Ir(111) (clean surface), C atom (in C9H17N2Zr; bonded to 3 H and N; one of 4 alike) of reacted ZrCp(NMe2)3 (split into C9H17N2Zr (on Ir) and C2H6N (on Ir)), surface coverage 0.98 nm⁻² by r2SCAN ΔSCF on r2SCAN+rVV10 geometries (remark: its lab check passed, but had no case like this; other products may be lower) -> binding energy E_b of the carbon 1s level with respect to the Fermi energy after calibration to one experimental line 285.19 eV
unmodified cobalt (0001), ordered monolayer of the carboxylic acid C9H18O2 (R-COOH → RCOO* + ½ H2, R = octyl), Γ = 3.81 molecules nm⁻², 1/cell by BEEF-vdW on rev-vdW-DF2 geometries (remark: this kind of calculation missed its lab check; such changes were mostly too negative) -> coating-induced work function change -1.24 eV
amorphous 2:1:1 indium-gallium-zinc oxide, O atom (bonded to 1 In, 1 Ga and 1 Zn; 2.96 Å from the defect) at interstitial H (charge -1; as H on metal; nearest metals Zn at 1.6 Å, In at 1.8 Å, In at 3.2 Å, In at 3.4 Å and Ga at 3.5 Å) by HSE06 on r2SCAN geometries (remark: such values missed their lab check; a learned potential made the glass; usually not the lowest form at this charge; includes a lasting rearrangement of the glass) -> NQCC C_Q for ¹⁷O 5.48 MHz
amorphous phase of InGaZnO4 (3 K/ps quench), Zn atom (with a share of the trapped electrons; neighbours O at 1.94, 2.06 and 2.15 Å; nearest metal Ga at 2.44 Å; 1.74 Å from the defect) at an O vacancy (charge 0; the missing O was bonded to 1 In, 1 Ga and 2 Zn; nearest metals Zn at 1.7 Å, Ga at 1.8 Å, Zn at 2.3 Å, In at 2.4 Å and Zn at 2.9 Å) by LAK ΔSCF on r2SCAN geometries (remark: not checked against measurements; a learned potential made the glass) -> zinc 2p core-level binding energy minus its mean value in the film without defects 0.17 eV
bare, step-free I4/mmm Pt2Si(101) surface with Pt as the terminating layer, cut leaving the top layer 0.82 Å over a (Si) layer, smallest surface repeat unit by r2SCAN (remark: not checked against measurements) -> fraction of electrons reflected into a different band 0.21
gas-phase reaction [ZrMe4]2 → 2 ZrMe4 by CCSD(T)//PBE0-D3(BJ) (remark: not checked against measurements) -> 298 K dissociation enthalpy 60.8 kJ mol⁻¹
gaseous BOI, name: iodooxoboron by PBE0-D3(BJ)//ωB97X-D3(BJ) (remark: not checked against measurements) -> vertical IE 10.90 eV, adiabatic ionization energy (AIE) 10.88 eV, electron affinity E(optimized neutral) − E(optimized anion) 0.80 eV, vertical detachment energy of the anion 2.43 eV
CH3N/Mo(111) by RPBE//rev-vdW-DF2 (remark: the same calculation in rev-vdW-DF2 missed its lab check) -> energy of formation from CH4(g), NH3(g) and H2(g) 0.89 eV
dissociation of YCl2 into YCl and Cl in the gas phase by PBE0-D3(BJ)//ωB97X-D3(BJ) (remark: not checked against measurements) -> bond dissociation energy at 0 K 5.10 eV
2H-MoSe2 (P63/mmc), interstitial Zn, with the pure elements as reservoirs by HSE06 (remark: a lower state may be missing; not checked against measurements) -> formation energy for E_F in the middle of the band gap 1.73 eV, most stable charge state with the Fermi level at midgap 1 e, E_f(q = +2, E_F = E_VBM) 0.51 eV, E_f(q = +1, E_F = E_VBM) 1.02 eV, E_f(q = 0, E_F = E_VBM) 1.83 eV
Mo5Ge3C (P6_3/mcm), crystal structure from r2SCAN by PBEsol + Boltzmann transport with a constant mean free path (remark: not checked against measurements) -> three-axis average of the transverse orbital MR at a field-mean free path product of 100 T nm 2.3 %, three-axis average of the transverse orbital MR at a field-mean free path product of 1000 T nm 60 %, orbital magnetoresistance with field parallel to current (average of three axes, B times mean free path = 100 T nm) 1.1 %, orbital magnetoresistance with field parallel to current (average of three axes, B times mean free path = 1000 T nm) 19 %
AlN(10-10), with one NH2 on each top Al and one H on each top N, band of the N-C stretch of CH3 bonded to N (mixed with the C-C stretch of CH3 bonded to C; the 2nd highest in wavenumber of 3 such; one mode per cell) at the reacting site after the step N-H* + Hf(NEtMe)4 → N-Hf(NEtMe)3* + HNEtMe, 0.9 nm² cell by PBEsol (remark: the product may have lower forms) -> mean bond length ⟨r⟩ of the stretching bonds 1.448 Å
Sc-substituted polar orthorhombic ZrO2 with Sc on 6.25% of cation sites and 1.56% of the O sites vacant to compensate it, (111) epitaxial film, -1% biaxial strain, alloy modeled by one Zr30Sc2O63 SQS, polarization reversal of 32 formula units along the lowest path found without constraints by HSE06 on r2SCAN+rVV10 geometries -> calculated band gap (at the transition state) 5.35 eV
gaseous OsS2, name: osmium disulfide by CCSD(T)//ωB97X-D3(BJ) (remark: not checked against measurements; spin-contaminated) -> adiabatic ionization energy (AIE) 8.55 eV, VEA 2.52 eV
cubic diamond (C), O–Ge complex (O_C–Ge_C), charge -2, atom: O with 1 C at 1.26 Å and 1 Ge at 1.70 Å, part of the defect by HSE06 ΔSCF on r2SCAN geometries (remark: such values missed their lab check) -> O 1s core-level binding energy shift relative to interstitial O in charge state 0 -4.21 eV
Cl on S's site beside a vacancy of S in the same plane in free-standing monolayer 2H-WS2 by rev-vdW-DF2 (remark: not checked against measurements) -> formation energy in the neutral charge state with gas-phase Cl2 and α-S as references 3.98 eV
amorphous 2:1:2 indium-gallium-zinc oxide, O atom (neighbours Ga at 1.84 Å (which has 3 O), In at 2.12 Å (4 O), In at 2.23 Å (6 O); 3.05 Å from the defect) at an O vacancy (charge +1; the missing O was bonded to 2 In, 1 Ga and 1 Zn; nearest metals Ga at 1.8 Å, Zn at 1.9 Å, In at 2.7 Å, In at 2.7 Å and Zn at 3.3 Å) by HSE06 on r2SCAN geometries (remark: not checked against measurements; a learned potential made the glass; this form is never the stable one in HSE06) -> isotropic component of the ¹⁷O hyperfine tensor -40.6 MHz, ¹⁷O hyperfine principal value (smallest in magnitude) -29.2 MHz, principal ¹⁷O HFCC (middle in magnitude) -29.4 MHz, principal value of A(¹⁷O) with the largest magnitude -63.1 MHz
bare TiN(100), F atom (bonded to W; one of 2 alike) of intact adsorbed WF6, coverage 0.86 per nm² by r2SCAN on r2SCAN+rVV10 geometries -> net Bader charge of the fluorine atom in the ground state -0.62 e, Bader charge of F with the core hole (hole charge included) 0.02 e, gain in QTAIM electron population of the adsorbate due to the core hole (exaggerates the charge transfer) 0.86, initial-state ΔBE(F 1s) range across like atoms (max − min) 0.20 eV
N2O on bare, buckled-dimer Si0.5Ge0.5(100) with p(2×2) periodicity, undissociated, 0.82 molecules/nm² by RPBE-D3//r2SCAN+rVV10 (remark: the same calculation in r2SCAN+rVV10 missed its lab check; one random arrangement of the alloy; at best metastable, as a reacted form is lower in r2SCAN+rVV10) -> E_ads (negative for stable adsorption) -0.07 eV
H-capped silicon (100)-(2×1) surface, one H on each atom of the dimers, reaction Si-H* + TiBr4 → Si-TiBr3* + HBr, supercell area of 1.18 nm² by r2SCAN+rVV10 (remark: not checked against measurements) -> E(adsorbed products) − E(separated reactants) 0.95 eV, ΔE_rxn (separated reactants → separated products) 1.15 eV, product desorption energy 0.20 eV
PtF4 (Fdd2) by rev-vdW-DF2 (remark: not checked against measurements; has imaginary modes) -> free energy of formation at 200 °C from solid platinum and F2 gas at 1 bar, with harmonic phonons -0.968 eV per atom, free energy of formation at 300 °C from solid platinum and F2 gas at 1 bar, with harmonic phonons -0.903 eV per atom, free energy of formation at 400 °C from solid platinum and F2 gas at 1 bar, with harmonic phonons -0.839 eV per atom
amorphous 2:3:1 indium-gallium-zinc oxide, O atom (bonded to 2 Ga and 1 Zn at 1.85 to 1.97 Å), quenched, defect-free, sample ID 1 by r2SCAN (remark: such values missed their lab check; a learned potential made the glass) -> NQCC C_Q for ¹⁷O 5.46 MHz, EFG asymmetry parameter η 0.28
gas-phase reaction Ir(hfac)(chd) + H2 → IrH(chd) + Hhfac, chd: 1,3-cyclohexadiene, hfac: hexafluoroacetylacetonato by transition-state theory on ωB97M-V//PBE0-D3(BJ) (remark: not checked against measurements; the saddle lies below the separated products; oxidative addition wasn't searched) -> log10(k′/s⁻¹), with k′ the pseudo-first-order rate constant at 100 Pa co-reactant and 200 °C -8.4, log10(k′/s⁻¹), with k′ the pseudo-first-order rate constant at 100 Pa co-reactant and 300 °C -5.0, log10(k′/s⁻¹), with k′ the pseudo-first-order rate constant at 100 Pa co-reactant and 400 °C -3.4
tetragonal (P42/nmc) ZrO2 with Sr on 6.25% of the cation sites and compensating vacancies on 3.12% of the O sites, clamped to the polar phase's (111) plane at -2% biaxial strain, in its own lowest orientation, one quasi-random Zr30Sr2O62 cell by r2SCAN+rVV10 (remark: not checked against measurements; the tetragonal cell is distorted, and is tetragonal only on average) -> calculated band gap (counting any defect levels) 4.45 eV